Simulation summary

a freestanding ($\bar{1}$11)-oriented monoclinic Hf$_{0.5}$Zr$_{0.5}$O$_2$ (P21/c) thin film with a thickness of 8 cation layers (alternately stacked hafnium and zirconium planes, uncoated) was studied in one-shot HSE06 on r²SCAN+rVV10 orbitals and geometries (remark: this method missed its lab check; the k-mesh can miss a band edge), where its ionization energy from the bulk VBM at the surface with the higher vacuum level equals 7.97 eV and its E$_{vac}$ − E$_{VBM}$(bulk) on the side with the lower vacuum level equals 7.94 eV.
a free-standing (100) film of 2 cation layers cut from monoclinic (P21/c) ZrO2 (bare) was studied in HSE06 on r²SCAN+rVV10 geometries (remark: not checked against measurements; the k-mesh can miss a band edge), where its ionization energy averaged over both surfaces equals 8.36 eV, its average electron affinity (EA) of the top and bottom surfaces equals 3.40 eV and its theoretical bandgap (counting any surface states) equals 4.96 eV.
Within HSE06 on r²SCAN+rVV10 geometries, a freestanding (001)-oriented HfO$_2$ thin film 5 cation layers thick, cut from the ferroelectric orthorhombic Pca2_1 phase (c as the polar axis, unpassivated, surface polarity assigned as cleaved) (remark: not checked against measurements; the film left that phase as it relaxed, and what it became depends on the search; the k-mesh can miss a band edge) is found to have an ionization energy at the positive polar face of 8.17 eV, an E$_{vac}$ − E$_{VBM}$ at the negative polar surface of 8.20 eV, an electron affinity (positive polarization face) of 2.89 eV, an E$_{vac}$ − E$_{CBM}$ at the negative polar face of 2.92 eV and a theoretical bandgap (counting any surface states) of 5.28 eV.